Computed values

niobium tin selenide (NbSn₃Se₈) (space group #156); r²SCAN+rVV10 (remark: doubtful: the average over energy may be far from the value at the Fermi level itself, and can even change the other way); electronic density of states near the Fermi level (within about 0.4 eV) 0.217 states/eV per atom
iridium aluminum oxide (IrAlO₄) (space group #109), pressure: 7.5 GPa; PBEsol; 589 nm reflectivity 23.21 %; index of refraction n for 589 nm light 2.266; Im(ñ) at 589 nm 1.066; index of refraction n for 193 nm light 2.366; Im(ñ) at 193 nm 0.834
antiperovskite Ba₃SnO (space group #221), (001) plane strained biaxially by +1.5%; r²SCANh+SOC; calculated lowest direct band-gap energy E_dir 0.433 eV; E_strain 4.369 meV per atom; mean in-plane stress σ_∥ (positive = tensile) 1.304 GPa
PbCdZn2Se4 (space group P3m1); SCAN; E_form -0.60 eV/atom
hafnium titanium vanadium selenide (HfTiVSe₆) (space group #8); BEEF-vdW; E_form -0.99 eV/atom
ScSbS (space group #129); LAK; E_form -1.13 eV/atom
Ag-Li compound Ag₅Li₃ (space group #123), pressure: 9 GPa; PET-MAD-S 1.6 (machine-learned potential); atomic volume 14.8 Å^3/atom
Pd₆TeSe₇ (space group #8); r²SCAN+rVV10; atomic volume 19.9 Å^3/atom